First-principles data

With RPBE ΔSCF on r2SCAN+rVV10 geometries, we obtain for a Cl atom (in Cl4Ta; bonded to Ta, and to Ti of the surface; one of 4 alike) of the adsorbed product of the step TaCl5 → TaCl4* + Cl* on clean TiN(100) (surface concentration Γ = 0.86 nm⁻²) (remark: not checked against measurements; the product may have lower forms) a ΔE_B(Cl 2p3/2) + Φ(adsorbate-free surface), relative to the average over 5 Cl bonded to Ta in gaseous TaCl₅ of -3.77 eV. With RPBE//rev-vdW-DF2, we obtain for the reaction Co(EtCp)2* → Co(EtCp)* + (EtCp)* on Si-terminated CoSi2(111) precovered with 4.7 I per nm² (supercell area of 1.49 nm²) (remark: DFT didn't follow the whole path; the clean surface's value is doubtful) a difference in gas-referenced transition-state energy between the covered and clean surfaces (covered − clean) of 1.25 eV. With r2SCAN+rVV10, we obtain for the reaction ZnEt2 → ZnEt* + Et* (dissociative adsorption) on bare Pt(111) (1.07 nm² cell) (remark: not checked against measurements; its electronic state is in doubt) a reaction energy relative to the separated reactants of -3.28 eV and an energy of the product at the best site found, relative to the separated reactants of -3.34 eV. Calculations on an antiparallel bilayer of CdI2-type ZnBr2 on PtSe2 sliding from AbC AcB to AbC BaC stacking (stacking sequence read from the bottom up, capital letters denote anions, lattice-matched by strain) with rev-vdW-DF2 (remark: not checked against measurements) yield a lattice constant of 3.725 Å, a change in the electrostatic potential step (top vacuum minus bottom vacuum) of -98.5 mV and a switchable vertical polarization in 2D (half the absolute difference in areal dipole density between the two states) of 0.436 pC/m. Calculations on the gas-phase protolysis Al(C2H5)2I + HI → Al(C2H5)I2 + C2H6 with transition-state theory with Eckart tunneling on ωB97M-V//ωB97X-D3(BJ) (remark: this method missed its lab check on rates) yield a log10 k at 100 °C (high-pressure limit, k in cm³ molecule⁻¹ s⁻¹) of -15.5, a log10 k at 200 °C (high-pressure limit, k in cm³ molecule⁻¹ s⁻¹) of -15.1, a log10 k at 300 °C (high-pressure limit, k in cm³ molecule⁻¹ s⁻¹) of -14.8 and a log10 k at 400 °C (high-pressure limit, k in cm³ molecule⁻¹ s⁻¹) of -14.6. Calculations on one impact of a neutral 25 eV Ar atom on Ge(100)-(2×1), with one Cl on each dimer atom (incident along the normal, aimed at a point 0.1 Å from the highest atom, which is Cl, on a line that passes 0.10 Å from Cl 2.0 Å above the top and 0.69 Å from Ge at the top, slab at 0 K, depths below the host's highest atom, negative above it) with r2SCAN molecular dynamics (remark: one trajectory, not a mean) yield an instantaneous depth of the bombarding particle 70.6 fs into the trajectory of -3.78 Å, an instantaneous depth of the bombarding particle 99.7 fs into the trajectory of -4.31 Å and an instantaneous depth of the bombarding particle 129.7 fs into the trajectory of -4.86 Å. With r2SCAN+rVV10, we obtain for Si₂Cl₆/hydroxylated β-Ga₂O₃(010) with terminal and bridging OH coverages of 5.8 and 5.8 nm⁻² respectively (coverage 0.73 per nm², reacted: split into Si2Cl5 (on O) and Cl (on Ga), 1 Si-Cl bond opened) (remark: not checked against measurements; other products may be lower) an adsorption energy of the reacted state relative to the gas-phase molecule (negative if exothermic) of -2.07 eV. Calculations on AsH3 adsorbed on fluorinated rutile TiO2(110), with 5.2 terminal F and 5.2 bridging F per nm² (coverage 0.87 per nm², intact) with r2SCAN+rVV10 (remark: the surface is metastable, as it has a lower form) yield an adsorbate charge state from Bader charge analysis (net charge, electron gain negative) of 0.04 e and a ΔE_vac on adsorption of -0.12 eV. Calculations on an O atom (neighbours Ga at 1.84 Å (which has 4 O), Ga at 1.89 Å (4 O), Zn at 2.03 Å (4 O)) in Ga-Zn-O in the amorphous phase (Ga:Zn at. ratio 1:1) (pristine, quenched model 8, 1 eV broadening, energies calibrated against the measured ZnO peak) with r2SCAN with a full core hole (remark: not checked against measurements; a learned potential made the glass) yield a peak absorption cross section at the oxygen K edge (1st peak out of 3) of 1.32 Mb, a σ_peak (O K-edge, 2nd of 3 peaks) of 1.01 Mb and an absolute height of the 3rd of 3 oxygen K-edge absorption peaks of 0.42 Mb. Calculations on a Ga atom (bonded to 4 O at 1.81 to 1.89 Å) in amorphous multicomponent oxide with In, Ga and Zn cations in a mole ratio of 2:3:1 (melt-quench model no. 5, without defects) with DFT-r2SCAN (remark: such values missed their lab check; a learned potential made the glass; the sign means little, as η is near 1) yield a ⁷¹Ga C_Q of 21.1 MHz and a η_Q of 0.93. With DFT-r2SCAN, we obtain for a Zn atom (bonded to 4 O; 2.98 Å from the defect) at an O vacancy holding two H (charge +2; as one H on metal and a hydroxyl; the missing O was bonded to 2 Ga and 1 Zn; nearest metals Ga at 1.7 Å, Zn at 2.0 Å, Ga at 2.9 Å, Zn at 3.0 Å and Ga at 3.3 Å) in Ga-Zn-O in the amorphous phase (Ga:Zn at. ratio 1:5) (remark: such values missed their lab check; a learned potential made the glass) a ⁶⁷Zn quadrupole coupling C_Q (eQV_zz/h) of 46.6 MHz and a η_Q of 0.42. With G0W0@ωB97X-D3(BJ)//ωB97X-D3(BJ), we obtain for gaseous BMe2(NSi2H6) (name: (disilylamino)dimethylborane) a binding energy of occupied level 13 counted down from the HOMO, degenerate levels counted once of 18.1 eV and a binding energy of occupied level 14 counted down from the HOMO, degenerate levels counted once of 18.5 eV. Calculations on the gas-phase ligand exchange Al(CH3)2Cl + Si(CH3)3(N(CH3)2) → Al(N(CH3)2)(CH3)2 + SiCl(CH3)3 with PW6B95-D3(BJ)//ωB97X-D3(BJ) (remark: not checked against measurements) yield an enthalpy of activation at 298 K (singlet pathway, from separated reactants) of 22.7 kJ/mol. With RPBE, we obtain for rhenium interfacial diffusion at the coincidence-lattice interface of Mo(110) against Ti-terminated TiN(111) (14:13 lattice match, 0.8° rotation, strains of 0.2% and -2.7% in TiN) (remark: the same calculation in r2SCAN missed its lab check; an idealized interface; may depend on the cell's width) an E_m of the Re interstitial/interstitialcy along [-111] of 0.65 eV and an E_m of the Re interstitial/interstitialcy along [1-12] of 0.65 eV. Calculations on the ligand transfer F* + SiHCl(CH3)2 → H* + SiFCl(CH3)2, which hands H to a top Al atom (originally bonded to 5 F) on α-AlF3(01-12) at its fivefold site (1.92 nm² cell) with RPBE//r2SCAN+rVV10 (remark: not checked against measurements) yield a reactant adsorption energy before reaction (negative means binding) of -0.09 eV, an energy of reaction between the separated reactants and the separated products of 0.63 eV and an E(adsorbed products) − E(separated reactants) of 2.11 eV. Calculations on tungsten substituting for hafnium (WHf) in o-HfO₂ [Pca2₁] (total spin moment of 2 μB in the 0 charge state and 3 μB in the -1 charge state) with r2SCAN + one-dimensional multiphonon theory with HSE06 coupling (remark: from an extrapolated curve; such values missed their lab check badly, and real capture can be far faster) yield an electron-capture cross section of the 0 charge state at 300 K, direct multiphonon process of 1.8e-15 cm².